First-principles data

[r2SCAN] kesterite Cu2ZnGeS4 (space group I-4), (101) surface: surface energy = 0.54 J/m²
[r2SCAN] Ti3MoN5 (space group C2/m, monoclinic): ΔH_f = -1.47 eV/atom
[vdW-DF3-opt2] AgSbTeS (space group R3m, rhombohedral): volume = 24.3 Å³ per atom
[PBEsol] Nb4V3Mn11 (space group P4/mmm): shear modulus μ = 69 GPa, Young's modulus of elasticity = 187 GPa
[r2SCAN] Mg2Zn2SiN4 (space group Pca2_1, orthorhombic): ρ = 4.13 g/cm3, E_hull (compound itself excluded from the hull) = 54 meV/atom, atomisation energy per atom = 4.11 eV/atom
[r²SCAN+rVV10] PrZrCl7 (space group P4_2/mmc, tetragonal) (remark: 4f levels left out): calculated smallest direct band-gap energy E_g,dir = 3.33 eV
[r²SCAN+rVV10] CoGaSe3 (space group P21): total magnetic moment per atom = 0.00 μ_B/atom
[r²SCAN+U] TiV2O6 (space group Pbcn, orthorhombic): ΔH_f = -2.73 eV/atom
[r²SCAN+rVV10] Ta5VBi2 (space group I4/mcm, tetragonal): total magnetic moment per atom = 0.00 μ_B/atom
[r2SCAN] Ba3Ru2P4 (space group Immm, orthorhombic): volume = 25.1 Å³ per atom
[r²SCAN+U+rVV10] GeW2O7 (space group C2, monoclinic): volume = 11.0 Å³ per atom
[r²SCAN+rVV10] FeInIrS5 (space group P-1, triclinic): volume = 18.6 Å³ per atom
[r²SCAN+U] Li3Mg2Ni2RuO8 (space group Cmm2, orthorhombic), (201) facet (remark: may be polar): surface energy = 1.31 J/m²
[a photovoltaic cell's simulation (drift-diffusion, with HSE06's gap and AMSET on r²SCAN's bands)] PtI2Br2 (space group Cmmm): η_cell under solar irradiation = 7 %, fill factor under solar illumination = 62 %, short-circuit current density J_sc normalized to solar irradiance = 358 mA/W, open-circuit photovoltage under sunlight = 0.32 V
[r2SCAN] CuAuGa2Al2 (space group P4mm, tetragonal), (101) facet: surface energy = 1.09 J/m²
[r2SCAN] Ti2GeN (space group P63/mmc), (10-12) surface: workfunction = 3.59 eV